Relaxed structures from a DFT study of cyclo[CCHCHCHCH] adsorbed on Mo/N-terminated β-Mo2N(001)

They can include metastable forms and reference structures, such as a clean host or a free molecule. Learned potentials proposed many of the starting structures, and made any amorphous part.

A slab (C5H4Mo72N36), relaxed in rev-vdW-DF2 with the first 72 atoms held:
117
Lattice="12.0037 0 0 -3.0009 9.0027 0 0 0 27.5" pbc="T T F"
Mo 1.511 1.5 6
Mo 7.512 1.5 6
Mo -1.49 4.501 6
Mo 4.511 4.501 6
Mo 1.51 7.502 6
Mo 7.512 7.502 6
N 0.01 0 6.094
N 6.012 0 6.094
N 3.011 3.001 6.094
N 9.013 3.001 6.094
N 0.01 6.002 6.094
N 6.012 6.002 6.094
Mo 4.511 1.5 6.189
Mo 10.513 1.5 6.189
Mo 1.511 4.501 6.189
Mo 7.512 4.501 6.189
Mo -1.49 7.502 6.189
Mo 4.511 7.502 6.189
Mo 3.011 0 7.997
Mo 9.013 0 7.997
Mo 0.01 3.001 7.997
Mo 6.012 3.001 7.997
Mo 3.011 6.002 7.997
Mo 9.013 6.002 7.997
N 1.511 1.5 8.091
N 7.512 1.5 8.091
N -1.49 4.501 8.091
N 4.511 4.501 8.091
N 1.51 7.502 8.091
N 7.512 7.502 8.091
Mo 0.01 0 8.185
Mo 6.012 0 8.185
Mo 3.011 3.001 8.185
Mo 9.013 3.001 8.185
Mo 0.01 6.002 8.185
Mo 6.012 6.002 8.185
Mo 4.511 1.5 9.993
Mo 10.513 1.5 9.993
Mo 1.511 4.501 9.993
Mo 7.512 4.501 9.993
Mo -1.49 7.502 9.993
Mo 4.511 7.502 9.993
N 3.011 0 10.088
N 9.013 0 10.088
N 0.01 3.001 10.088
N 6.012 3.001 10.088
N 3.011 6.002 10.088
N 9.013 6.002 10.088
Mo 1.511 1.5 10.182
Mo 7.512 1.5 10.182
Mo -1.49 4.501 10.182
Mo 4.511 4.501 10.182
Mo 1.51 7.502 10.182
Mo 7.512 7.502 10.182
Mo 0.01 0 11.99
Mo 6.012 0 11.99
Mo 3.011 3.001 11.99
Mo 9.013 3.001 11.99
Mo 0.01 6.002 11.99
Mo 6.012 6.002 11.99
N 4.511 1.5 12.084
N 10.513 1.5 12.084
N 1.511 4.501 12.084
N 7.512 4.501 12.084
N -1.49 7.502 12.084
N 4.511 7.502 12.084
Mo 3.011 0 12.178
Mo 9.013 0 12.178
Mo 0.01 3.001 12.178
Mo 6.012 3.001 12.178
Mo 3.011 6.002 12.178
Mo 9.013 6.002 12.178
N -0.003 0.012 14.043
N 0.02 5.988 14.04
N 3.024 2.98 14.058
N 9.007 3.009 14.062
N 6.011 6.003 14.056
Mo 1.495 7.491 14.147
Mo 7.511 7.533 14.132
N 3.009 8.997 14.054
Mo 1.491 1.478 14.166
Mo 7.5 1.518 14.158
Mo -1.461 4.512 14.177
Mo 1.509 4.48 14.249
Mo 4.524 4.489 14.159
Mo -1.491 7.504 14.241
Mo 4.55 1.523 14.252
Mo 10.526 1.52 14.269
Mo 7.469 4.472 14.251
Mo 4.513 7.504 14.258
Mo 6.072 0.024 16.049
Mo 8.984 0.009 15.972
Mo 0.009 3.019 15.998
Mo 3.018 3.034 16.047
Mo 6.005 2.997 15.981
Mo 3.011 5.994 15.974
Mo 9.019 6.056 15.98
Mo 9.016 3.006 16.051
Mo 5.962 5.976 16.051
Mo -0.03 6.082 16.131
Mo -2.91 8.915 16.143
Mo -0.024 8.959 16.06
N 7.414 7.521 16.239
N 1.505 1.542 16.273
N -1.491 4.51 16.32
N 1.604 7.512 16.261
N 7.518 1.544 16.352
N 4.508 4.484 16.357
C -0.78 7.315 17.677
C -2.243 7.38 17.778
H 9.153 6.439 18.002
C -0.289 8.495 18.376
C -2.611 8.581 18.523
H 0.74 8.662 18.698
C 1.6 0.208 18.895
H 8.42 8.786 18.969
H 1.666 1.118 19.492

A slab (C5H4Mo72N36), relaxed in rev-vdW-DF2 with the first 72 atoms held:
117
Lattice="12.0037 0 0 -3.0009 9.0027 0 0 0 27.5" pbc="T T F"
Mo 1.511 1.5 6
Mo 7.512 1.5 6
Mo -1.49 4.501 6
Mo 4.511 4.501 6
Mo 1.51 7.502 6
Mo 7.512 7.502 6
N 0.01 0 6.094
N 6.012 0 6.094
N 3.011 3.001 6.094
N 9.013 3.001 6.094
N 0.01 6.002 6.094
N 6.012 6.002 6.094
Mo 4.511 1.5 6.189
Mo 10.513 1.5 6.189
Mo 1.511 4.501 6.189
Mo 7.512 4.501 6.189
Mo -1.49 7.502 6.189
Mo 4.511 7.502 6.189
Mo 3.011 0 7.997
Mo 9.013 0 7.997
Mo 0.01 3.001 7.997
Mo 6.012 3.001 7.997
Mo 3.011 6.002 7.997
Mo 9.013 6.002 7.997
N 1.511 1.5 8.091
N 7.512 1.5 8.091
N -1.49 4.501 8.091
N 4.511 4.501 8.091
N 1.51 7.502 8.091
N 7.512 7.502 8.091
Mo 0.01 0 8.185
Mo 6.012 0 8.185
Mo 3.011 3.001 8.185
Mo 9.013 3.001 8.185
Mo 0.01 6.002 8.185
Mo 6.012 6.002 8.185
Mo 4.511 1.5 9.993
Mo 10.513 1.5 9.993
Mo 1.511 4.501 9.993
Mo 7.512 4.501 9.993
Mo -1.49 7.502 9.993
Mo 4.511 7.502 9.993
N 3.011 0 10.088
N 9.013 0 10.088
N 0.01 3.001 10.088
N 6.012 3.001 10.088
N 3.011 6.002 10.088
N 9.013 6.002 10.088
Mo 1.511 1.5 10.182
Mo 7.512 1.5 10.182
Mo -1.49 4.501 10.182
Mo 4.511 4.501 10.182
Mo 1.51 7.502 10.182
Mo 7.512 7.502 10.182
Mo 0.01 0 11.99
Mo 6.012 0 11.99
Mo 3.011 3.001 11.99
Mo 9.013 3.001 11.99
Mo 0.01 6.002 11.99
Mo 6.012 6.002 11.99
N 4.511 1.5 12.084
N 10.513 1.5 12.084
N 1.511 4.501 12.084
N 7.512 4.501 12.084
N -1.49 7.502 12.084
N 4.511 7.502 12.084
Mo 3.011 0 12.178
Mo 9.013 0 12.178
Mo 0.01 3.001 12.178
Mo 6.012 3.001 12.178
Mo 3.011 6.002 12.178
Mo 9.013 6.002 12.178
N 3.023 2.994 14.04
N 0 6.014 14.042
N 0.005 0.013 14.054
N 9.018 3.005 14.063
N 6.017 5.996 14.062
Mo 1.489 7.499 14.121
N 3.029 8.989 14.051
Mo 1.512 1.523 14.15
Mo 4.507 1.483 14.243
Mo 7.519 1.496 14.161
Mo -1.468 4.521 14.169
Mo 1.511 4.503 14.24
Mo 4.501 4.476 14.177
Mo 4.556 7.538 14.25
Mo 7.501 7.511 14.156
Mo 10.481 1.472 14.255
Mo 7.515 4.505 14.263
Mo -1.481 7.508 14.265
Mo 3.022 0.032 15.968
Mo 9.015 0.005 15.981
Mo 6.032 0.051 16.043
Mo 6.009 3.015 15.985
Mo 2.97 5.993 15.979
Mo 8.994 6.002 15.984
Mo 8.996 8.944 16.045
Mo 0.045 3.046 16.063
Mo 2.918 3.026 16.133
Mo 8.981 2.987 16.054
Mo 0.104 5.925 16.141
Mo 6.012 5.998 16.054
N 1.508 7.584 16.229
N 1.476 1.424 16.273
N 4.51 4.484 16.312
N 10.463 4.519 16.276
N 7.481 7.493 16.348
N 7.518 1.508 16.355
C 1.699 3.793 17.68
C 1.651 5.255 17.777
H 2.601 5.85 18.002
C 0.509 3.317 18.375
C 0.453 5.641 18.519
H 0.331 2.292 18.703
C -0.194 4.44 18.89
H 0.258 6.618 18.96
H -1.108 4.388 19.482
